{"formula": "Fe6Co", "sg": "R-3m, rhombohedral", "xc": "r2SCAN, for the best-conducting or the mean polarisation", "remark": "above a zero of ε1 at 2.92 eV that is too damped to count", "ħω_p of the lowest plasmon (most conductive polarisation or polarisation average) [eV]": 7.03}
{"formula": "AgInS2", "sg": "Pna21, orthorhombic", "case": "wavelength: 193, thickness: 2000, diameter: 50, bias: 3, gap: HSE06, bands: hse06", "xc": "HSE06, with r2SCAN's spin-orbit correction", "theoretical photodiode band gap [eV]": 1.59}
{"formula": "Y3GaO6", "sg": "Cmc21, orthorhombic", "xc": "Boltzmann equation in r2SCAN", "off-diagonal share of the lattice thermal conductivity at 300 K from r2SCAN Boltzmann transport [%]": 7.74, "κ_L,max/κ_L,min (r2SCAN, 300 K)": 1.66, "minimum over directions of the r2SCAN lattice thermal conductivity (LTC) at 300 K [W m⁻¹ K⁻¹]": 4.37, "mode-averaged phonon linewidth normalized by frequency at 300 K with the r2SCAN meta-GGA [%]": 1.8, "Tr(κ_L)/3 at 300 K from DFT (r2SCAN) and the Boltzmann transport equation [W m⁻¹ K⁻¹]": 5.73}
{"formula": "V3Fe", "sg": "Pm-3n", "case": "(111) surface, no spin", "xc": "DFT-PBEsol", "specific surface energy [J/m2]": 3.33}
{"formula": "UZr5C6", "sg": "C2/m, monoclinic", "xc": "DFT-r2SCAN", "crystallographic density D_x [g/cc]": 7.87, "energy relative to competing phases [meV/atom]": -4, "energy of cohesion [eV per atom]": 7.53, "DOS at the Fermi level [per eV per atom]": 0.36}
{"formula": "Cs2K", "sg": "I4/mmm, tetragonal", "xc": "isotropic Eliashberg theory in r2SCAN", "isotropic Migdal–Eliashberg critical temperature [K]": 0.0}
{"formula": "Ra3TiTa4O15", "sg": "Pc", "xc": "DFT-r2SCAN", "magnetic moment per atom [μB/atom]": 0.00}
{"formula": "GdFe4B (0001)", "sg": "P6/mmm, hexagonal", "xc": "DFT-r2SCAN", "specific surface energy [J/m2]": 2.33}
{"formula": "Lu3AlO6", "sg": "Cmc21", "xc": "r2SCAN+rVV10", "remark": "without LO-TO splitting", "highest-frequency Γ mode without LO–TO splitting [1/cm]": 774}
{"formula": "DyOF", "sg": "R-3m, rhombohedral", "xc": "r2SCANh", "remark": "without LO-TO splitting", "highest-frequency Γ mode without LO–TO splitting [1/cm]": 495}
{"formula": "TiZnGa2", "sg": "P4/mmm, tetragonal", "xc": "r2SCAN, from the optical spectrum", "plasma frequency of the Drude term [eV]": 5.33}
{"formula": "CdGaAsS", "sg": "R3m, rhombohedral", "xc": "r2SCAN+rVV10", "volume [A^3/atom]": 23.6}
{"formula": "Sc3TiN4", "sg": "Pm-3m, cubic", "xc": "DFT-r2SCAN", "enthalpy of formation [eV per atom]": -2.10}
{"formula": "ErCoRu", "sg": "Imma, orthorhombic", "xc": "DFT-r2SCAN", "shear modulus μ [GPa]": 43, "Young's modulus [GPa]": 116}
{"formula": "Tl2BiSbTe4", "sg": "P2/m", "case": "temperature: 900, carriers: holes, doping: 19", "xc": "strained cells' stresses (r2SCAN+rVV10)", "P-wave modulus (AMSET input) [GPa]": 63}
{"formula": "RbAu3Cd5 (131)", "sg": "Cmcm, orthorhombic", "xc": "DFT-r2SCAN", "specific surface energy [J/m2]": 0.55}
{"formula": "SrCa2Y6O12", "sg": "P-6, hexagonal", "xc": "DFT-HSE06", "theoretical E_g (direct) [eV]": 4.93}
{"formula": "A15 V3As (321)", "xc": "DFT-r2SCAN", "specific surface energy [J/m2]": 2.43}
{"formula": "Li2Mg3Si2", "sg": "R3m", "xc": "r2SCANh", "static dielectric constant": 22.3}
{"formula": "CaIn2N2", "sg": "R-3m, rhombohedral", "xc": "DFT-HSE06", "theoretical E_g (direct) [eV]": 1.31}
{"formula": "Fe3GaGe2", "sg": "P6/mmm, hexagonal", "case": "wavelength: 413, thickness: 10", "xc": "r2SCAN, from the optical spectrum", "plasma frequency of the Drude term [eV]": 2.57}
{"formula": "Ti3CN2", "sg": "P-3m1, trigonal", "xc": "r2SCAN, with independent particles", "193 nm k value of the film": 2.09, "optical constant n of the film at a wavelength of 193 nm": 2.19}
{"formula": "tetragonal AgInSe2 (101)", "xc": "r2SCAN+rVV10", "specific surface energy [J/m2]": 0.46}
{"formula": "Zn3Al2P2S3", "sg": "C2, monoclinic", "case": "temperature: 300, grain: 20", "xc": "Boltzmann equation in PET-MAD, on a structure that the potential relaxed and DFT didn't", "average κ_L at 300 K (MLIP, BTE) [W m⁻¹ K⁻¹]": 13.20, "largest eigenvalue of the κ_l tensor at 300 K (MLIP + BTE) [W m⁻¹ K⁻¹]": 14.58, "lattice contribution to the thermal conductivity at 300 K, minimized over direction (Boltzmann equation, ML interatomic potential) [W m⁻¹ K⁻¹]": 12.28, "ratio of maximum to minimum directional lattice thermal conductivity at 300 K from the Boltzmann transport equation with a machine learning interatomic potential": 1.19, "isotopically pure mean κ_L at 300 K (MLIP, BTE) [W m⁻¹ K⁻¹]": 13.48, "mean frequency-normalised phonon linewidth at 300 K from MLIP-based Boltzmann transport [%]": 1.16}
{"formula": "ordered Mg0.2Cd0.8Te", "sg": "I-4m2, tetragonal", "xc": "Boltzmann equation in r2SCAN+rVV10", "off-diagonal share of the lattice thermal conductivity at 300 K from r2SCAN Boltzmann transport [%]": 2.66, "κ_lat anisotropy (most conductive over least conductive direction) at T = 300 K in r2SCAN with a dispersion correction": 1.25, "smallest principal value of the lattice thermal conductivity tensor at 300 K from r²SCAN with van der Waals interactions [W m⁻¹ K⁻¹]": 3.02, "mode-averaged phonon linewidth normalized by frequency at 300 K in r2SCAN with van der Waals corrections [%]": 2.2, "Tr(κ_L)/3 at 300 K from DFT (r2SCAN) and the Boltzmann transport equation [W m⁻¹ K⁻¹]": 3.52}
{"formula": "Sn3Te4", "sg": "R-3m, rhombohedral", "xc": "r2SCAN+rVV10", "degree of current spin polarization (negative when minority-spin dominated) [%]": 0.00, "root mean square Fermi velocity [10⁵ m/s]": 4.77, "lowest plasma frequency ω_p along any direction [eV]": 2.93, "ρλ figure of merit [10⁻¹⁶ Ω m²]": 23.9, "best-axis resistivity scaling figure of merit ρ_0 × λ [10⁻¹⁶ Ω m²]": 22.9, "ρ × λ (worst-case axis) [10⁻¹⁶ Ω m²]": 26.4}
{"formula": "beta-V2O5", "sg": "P21/m", "xc": "HSE06+D3", "enthalpy of formation [eV per atom]": -2.23, "experimental value": "V2O5 (Pmmn): formation enthalpy = -1562 kJ/mol (298 K)"}
{"formula": "ordered Mg0.5Cd0.5Te", "sg": "I-42d, tetragonal", "case": "temperature: 300, mass of: Cd, mass: 200.6", "xc": "Boltzmann equation in r2SCAN, with Cd's mass set to 200.6", "orientation-averaged phonon thermal conductivity at 300 K from the Boltzmann transport equation using r²SCAN and a modified mass for one element [W m⁻¹ K⁻¹]": 3.42, "maximum directional κ_L at 300 K from the r2SCAN phonon Boltzmann transport equation with one element's mass modified [W m⁻¹ K⁻¹]": 3.45, "lowest directional κ_L at 300 K (r2SCAN, phonon BTE, mass of one element altered) [W m⁻¹ K⁻¹]": 3.36, "ratio of κ_ph along the most conductive direction to that along the least conductive at 300 K with one element assigned a different mass (Boltzmann transport, r²SCAN meta-GGA)": 1.03, "direction-averaged κ_L at 300 K without isotope scattering (r2SCAN phonon BTE, modified atomic mass for one element) [W m⁻¹ K⁻¹]": 3.48, "r²SCAN BTE mode-averaged phonon linewidth normalized by frequency at 300 K with mass substitution on one element [%]": 1.36}
{"formula": "Al2SiTe", "sg": "I-42d", "xc": "strained cells' levels (r2SCAN, without spin-orbit coupling)", "deformation potential constant E_1 for electrons [eV]": 2.3}
{"formula": "LaOS", "sg": "Cmce, orthorhombic", "xc": "G₀W₀@r2SCAN (with r2SCAN's spin-orbit coupling added)", "theoretical lowest direct energy gap at the G0W0 level including spin–orbit interaction [eV]": 3.63, "theoretical G₀W₀+SOC gap difference E_g(direct) − E_g(fundamental) [eV]": 0.57}
{"formula": "Sm3GaO6", "sg": "Cmc21, orthorhombic", "xc": "DFT-HSE06", "remark": "4f levels left out", "theoretical E_g (direct) [eV]": 5.50, "theoretical band gap with SOC [eV]": 5.33}
{"formula": "ScNiCu2", "sg": "R-3m, rhombohedral", "xc": "DFT-r2SCAN", "volume [A^3/atom]": 13.7}